Computed values

The band of the torsion of CH3 bonded to N (mixed with the skeletal bend at Hf bonded to three N and O; 2 modes per cell) at the reacting site after the step O-H* + Hf(NMe2)4 → O-Hf(NMe2)3* + HNMe2 on Ge(100)-2×1 saturated with one OH and one H per dimer (OH groups aligned on one side of the row) (1.3 nm² cell) was studied in r2SCAN+rVV10 (remark: the product may have lower forms), where its portion of the band attributable to the stated motion equals 58 %.
Within r2SCAN+rVV10, the band of the antisymmetric deformation of CH3 bonded to N (mixed with the antisymmetric deformation of CH3 bonded to C; 5 modes per cell) at the reacting site before the step O-H* + O-Hf(NEtMe)3* → (O)2Hf(NEtMe)2* + HNEtMe (earlier: Hf(NEtMe)4 binds at O-H and loses NEtMe as HNEtMe) on OH-terminated amorphous SiO2 (4.1 OH nm⁻²) (1.5 nm² cell) (remark: one small patch, and a learned potential made the glass) is found to have a portion of the band attributable to the stated motion of 64 %.
Within r2SCAN+rVV10, the band of the antisymmetric Mo-F stretch of F bonded to Mo (mixed with the motion of the slab's own bonds; the higher in wavenumber of 2 such; 2 modes per cell) at the reacting site after the step N-MoF5* + NH3 → N-MoF4(NH2)* + HF (earlier: MoF6 binds at N-H and loses F as HF; one surface proton had also moved) on β-Si3N4(0001) with surface densities of 6.0 nm⁻² for NH2 and 6.0 nm⁻² for NH (1.5 nm² cell) (remark: the product may have lower forms; less sure, as it couples to atoms that were held) is found to have a portion of the band attributable to the stated motion of 49 %.
Within r2SCAN+rVV10, the band of the skeletal bend at C bonded to two C and N (mixed with the skeletal bend at CH bonded to two C; skeletal bend at Hf bonded to N and six O; the 3rd highest in wavenumber of 4 such; one mode per cell) at the reacting site after the step OH* + aniline → NHPh* + H2O on hydroxylated monoclinic HfO2(-111), with 2.3 terminal OH and 2.3 bridging OH per nm² (1.3 nm² cell) (remark: the product may have lower forms) is found to have a portion of the band attributable to the stated motion of 41 %.
Within r2SCAN+rVV10, the band of the rock of CH3 bonded to Si (mixed with the wag of SiH2 bonded to C and Ge; the higher in wavenumber of 2 such; 2 modes per cell) at the reacting site after the step SiH3CH3(g) → SiH2CH3* + H* (at the two atoms of one dimer (bare Ge and bare Ge)) on otherwise H-covered Si(001)-2×1 (2.4 nm² cell) (remark: the product may have lower forms) is found to have a portion of the band attributable to the stated motion of 59 %.
The band of the antisymmetric Mo-F stretch of F bonded to Mo (mixed with the bend of OH bonded to two Al; the higher in wavenumber of 2 such; one mode per cell) at the reacting site after the step O-H* + MoF6 → O-MoF5* + HF on hydroxylated α-Al2O3(0001) slab bearing 15.3 bridging OH per square nanometer of surface (1.4 nm² cell) was studied in r2SCAN+rVV10 (remark: the product may have lower forms; less sure, as it couples to atoms that were held), where its portion of the band attributable to the stated motion equals 67 %.
Within r2SCAN+rVV10, the band of the rock of CH3 bonded to Si (the highest in wavenumber of 3 such; 3 modes per cell) at the reacting site after the step O-H* + SiMe3(NMe2) → O-SiMe3* + HNMe2 on hydroxylated bixbyite-phase In2O3(111) with 3.4 × 10¹⁴ bridging OH per cm² (1.8 nm² cell) (remark: noisy force constants; the product may have lower forms) is found to have a portion of the band attributable to the stated motion of 76 %.
The band of the antisymmetric deformation of CH3 bonded to N (mixed with the umbrella of CH3 bonded to N; the higher in wavenumber of 2 such; 2 modes per cell) at the reacting site before the step NMe2* + H* → HNMe2 (earlier: HNMe2 dissociates at a bond to H) on Ru(0001) with no preadsorbed species (1.0 nm² cell) was studied in r2SCAN+rVV10, where its portion of the band attributable to the stated motion equals 68 %.
Within r2SCAN+rVV10, the band of the wag of NH2 bonded to Al (mixed with the torsion of NH2 bonded to Al; 5 modes per cell) at the reacting site before the step N-H* + MoO2Cl2 → N-MoO2Cl* + HCl on NH2/H-terminated AlN(10-10) (one NH2 on each surface Al, one H on each surface N) (0.9 nm² cell) (remark: less sure, as it couples to atoms that were held) is found to have a portion of the band attributable to the stated motion of 65 %.